First-principles data

compound, space group, system, method, density of states within about 0.4 eV of the Fermi level [states/eV per atom]
TiAl5, Cmmm, "neutral H interstitial, 36-atom cell", TM, 0.563
Ag2CuSnSe4, I-42m, "neutral Se-on-Sn antisite, 32-atom cell", DFT-PBEsol, 0.470